Calculated properties

ordered In$_{0.2}$Ga$_{0.8}$P$_{0.8}$Sb$_{0.2}$ (R3m) / PET-OMAD-S (machine-learned potential) / volume 22 Å³/atom
ordered YAgSe$_{0.5}$S$_{1.5}$ (Cm) / PET-OMAD-S (machine-learned potential) / volume 23 Å³/atom